{"formula": "Nb6Cr", "sg": "C2/m", "case": "-0.5% uniaxial strain along [100]", "xc": "r²SCAN+rVV10", "density of states within about 0.2 eV of the Fermi level [states/eV per atom]": 1.192, "energy relative to the unstrained cell [meV/atom]": 0.095, "uniaxial stress, positive in tension [GPa]": -0.442}
{"formula": "MgHf2C", "sg": "R-3m", "xc": "HSE06 hybrid DFT", "calculated band gap [eV]": 0.0}